Computed values

## a C vacancy near the interface of SiO2 on the polar faces of 4H-SiC (model 3), 6.4 Å into the 4H-SiC from interface 1, the Si face, (0001), of 4H-SiC against SiO2, at a site bonded to 4 Si
HSE results
remark: one site in one model
total spin magnetization in charge state +1: 1 μ_B
d_min(Si–Si) across the vacancy, q = +1: 2.93 Å
Hirshfeld spin population of the most spin-polarized atom, Si, charge state +1: 0.17 μ_B

## nitrogen vacancy near the SiO2/GaN(1-100) interface, 4.4-Å depth into GaN relative to interface 1, bonded to 4 Ga atoms
HSE results
remark: one site in one model
total spin magnetization in charge state +3: 0.00 μ_B
d_min(Ga–Ga) across the vacancy, q = +3: 3.88 Å